Simulation summary

- Si in Fd-3m, Mo on Si's site at the 90° Shockley partial, Burgers vector 1/6⟨112⟩, line along ⟨110⟩, glide plane (111), core structure: glide set, with the double-period reconstruction, one defect per 15.4 Å of line: DFT (r2SCAN) Mo nearest-neighbour distance at the dislocation core (q = -1) 2.32 Å, Löwdin Q(Mo), core site, charge state -1 0.26 e, Hirshfeld moment on the Mo atom at the dislocation core (q = -1) 0.76 Bohr magnetons, core-centre distance of the minimum-energy site, charge -1 0.3 Å, excess Voronoi volume of its most stable site in the clean dislocation core, for charge state -1 2.3 %